Computed values

| Compound | Space group | Case | Functional | Remark | Result | experimental value |
|---|---|---|---|---|---|---|
| orthorhombic Cd₄S₃Se | Pmm2 | neutral Cd-site vacancy (next to 4 S), 32-atom cell, chemical potentials of the pure elements | DFT-LDA | doubtful: it includes the strain energy of another functional's geometry | ΔE_f 4.12 eV | - |
| trigonal CdMgSe₂ | P3m1 | (11-20) face, 8.6 Å slab | HSE06@PBE | - | calculated bandgap energy 2.84 eV | - |
| rock-salt aluminum nitride | - | (001) face, 6.1 Å slab | HSE | - | E_vac − E_CBM 1.42 eV | AlN (P63mc): electron affinity 1.9 eV |
| tin antimonide | - | (100) slab, approximately 9 Å thick, with Ge on the outermost Sn sites | GGA-PBE | - | calculated bandgap energy 0.00 eV | - |
| rutile tin dioxide | P4₂/mnm | (100) face, 4.8 Å slab | SevenNet-l3i5 (machine-learned potential) | - | E_surf 1.08 J m⁻² | - |
| chalcopyrite copper indium diselenide | - | (110) face, 6.1 Å slab | PET-OMat-S (machine-learned potential) | - | E_surf 0.31 J m⁻² | - |
| orthorhombic Al₂CuTi | Imm2 | - | EAM (force field) | doubtful: it relaxed to a cell whose proportions differ from the given one's by over 8%; without LO-TO splitting | highest phonon wavenumber at q = 0 (without LO–TO splitting) 323 1/cm | - |
| trigonal lithium hexafluorostannate | P-31m | (10-10) face, 17.5 Å slab | r²SCAN | - | E_surf 0.37 J m⁻² | - |